Computed values

Formula & Case & Functional & Remark & ΔE‡ relative to the adsorbed reactants [eV] & E_TS relative to the separated reactants [eV] & Reverse energy barrier from the product state before desorption [eV] & Overall barrier E_b (biggest climb from any state to a downstream state, up to and including desorption) [eV] \\
\hline
hydroxylated α-cristobalite SiO₂(101) (single silanols, 4.9 OH/nm²) & reaction O-Al(OH)(OiPr)* + H2O → O-Al(OH)2* + iPrOH (co-reactant's ligand exchange; following O-H* + AlMe2(OiPr) → O-AlMe(OiPr)* + CH4 and then O-AlMe(OiPr)* + H2O → O-Al(OH)(OiPr)* + CH4; the grafted Al is bonded to one O and one OH of the surface), 1.63 nm² cell & r2SCAN+rVV10 & this method missed its lab check on barriers & 0.32 & -0.73 & 0.12 & 1.22 \\